Computed values

Compound, Symmetry, Functional, Energy of formation [eV/atom]
Cd4ZnHgSe6, P1, GAM, -0.45